First-principles data

Task: estimate the r2SCAN+rVV10 result for B2H6 on clean monoclinic ZrO2(-111) (intact molecule, surface coverage 0.75 nm^-2) (remark: at best metastable, as a reacted form is lower in r2SCAN+rVV10).
Answer: surface distortion energy 0.04 eV, distortion energy of the adsorbate, E_dist,ads 0.02 eV, interaction energy between the distorted adsorbate and distorted surface -0.64 eV and ΔE_c,nl on adsorption (nonlocal dispersion term) -0.24 eV

Q: What does RPBE//rev-vdW-DF2 give for SiF3CH3* → SiF2CH3* + F* on Mo(110) (remark: DFT didn't follow the whole path)?
A: The transition-state energy relative to the gas-phase reactant is 0.93 eV.

Q: What does r2SCAN give for substitutional Mo on the Ti site at a stacking fault on the (001) plane in orthorhombic titanium disilicide (TiSi2) (Fddd, #70) (R = 1/4[110], b < a < c setting) (remark: not checked against measurements)?
A: The ΔE_seg (site adjacent to the fault plane, nearest position, negative = segregation favored) is -0.079 eV.

Task: estimate the transition-state theory on optB88-vdW//r2SCAN+rVV10 result for the reaction Ru(cymene)(chd) → Ru(cymene)* + chd (with one of the surface's OH pulled off it and onto the Ru in the product's settled form; Ru(cymene)(chd) = (1,3-cyclohexadiene)(p-cymene)ruthenium) on Cu2O(100) with 5.6 bridging OH per 100 Å² (model for the native oxide on copper) (1.43 nm² periodic slab, gas held at 10 Pa) (remark: r2SCAN+rVV10 missed its lab check on sticking probabilities; a higher saddle may lie on the way; a lower path may exist; crowded by its periodic images; the saddle may be that of another motion; with estimated vibrations).
Answer: E_a(from adsorbed state, 250 °C) in the Arrhenius rate law 2.32 eV and log10(k/s⁻¹) from the adsorbed state at 250 °C -11.1